First-principles data

gas-phase dissociation GeHMe3 → GeHMe2 + CH3 by r2SCAN-D4//ωB97X-D3(BJ) (remark: not checked against measurements) => bond dissociation energy at 0 K 3.14 eV
Ta(NMe2)5 adsorbed on hydroxylated monoclinic HfO2(-111), with 2.3 terminal OH, 2.3 bridging OH and 2.3 H2O per nm², adsorbed as the whole molecule, 0.76 per square nanometre by r2SCAN+rVV10 (remark: not checked against measurements) => ΔE$_{ads}$ (negative means binding) -0.96 eV
non-crystalline In-Ga oxide of metal composition In:Ga = 1:5, Ga atom (neighbours O at 1.80, 1.85 and 1.93 Å; H at 1.59 Å; nearest metal Ga at 2.72 Å; 1.59 Å from the defect) at an O vacancy holding one H (charge +1; as H on metal; the missing O was bonded to 3 Ga; nearest metals Ga at 1.8 Å, Ga at 2.2 Å, Ga at 2.3 Å, Ga at 2.8 Å and Ga at 3.4 Å) by HSE06 on r2SCAN geometries (remark: such values missed their lab check; a learned potential made the glass) => C_Q (e²qQ/h) of ⁷¹Ga -23.6 MHz, electric-field-gradient (EFG) asymmetry η 0.70
TMS-functionalized α-cristobalite SiO$_{2}$(101) with 2.4 O-TMS and 2.4 OH per nm², O atom (in O4Ru; bonded to Ru, and to Si of the surface) of reacted RuO4 (turned into CH3O4Ru (with CH3 from the slab, on Si)), adsorption density 0.61 nm⁻² by r2SCAN ΔSCF on r2SCAN+rVV10 geometries (remark: not checked against measurements; one of several forms of this termination; other products may be lower) => O 1s binding energy shift relative to O bonded to Ru in gas-phase RuO$_{4}$ -2.87 eV, O 1s CLS in the initial-state approximation, relative to O bonded to Ru in isolated RuO$_{4}$ molecules -2.24 eV, core-hole screening part of the O 1s CLS relative to O bonded to Ru in an isolated RuO$_{4}$ molecule -0.63 eV